Computed values

orthorhombic ordered PbZr₀.₅Ti₀.₅O₃ [Imm2], shear strain of +2.25% between the [001] and [010] directions
functional: r2SCAN meta-GGA
hole effective mass mh* harmonically averaged over directions: 0.589 m_e
elastic strain energy: 0.248 meV/atom
σ_shear: 0.987 GPa

monoclinic ordered Ge₀.₅Si₂.₅N₄ [Pm], +1.5% isotropic strain within the (001) plane
functional: GFN1-xTB (tight binding)
electron band mass: 0.96 m_e

indium monoselenide, free-standing 2D crystal, biaxially strained in plane by +0.75%
functional: DFT (PBEsol)
ionisation energy: 5.96 eV

rocksalt magnesium sulfide
functional: DFT (PBEsol)
hole effective mass mh* harmonically averaged over directions: 0.485 m_e

rhombohedral Ca₃Ni₂Al₇ [R3̄m]
functional: DFT (PBE)
volume per atom: 18.9 Å³ per atom

WPI, free-standing 2D crystal, biaxially strained in plane by +1.5%
functional: DFT (PBE)
remark: doubtful
E_vac − EF: 3.20 eV

trigonal ZrSiC₂ [P3m1], +2% isotropic strain within the (0001) plane
functional: MACE-MPA-0 (machine-learned potential)
remark: without LO-TO splitting
highest Γ-point phonon frequency: 680 cm⁻¹

M'-dysprosium tantalate, uniaxial strain ε = -3% along [010]
functional: SCAN
remark: not the ground state
magnetic moment per atom: 0.83 μB/atom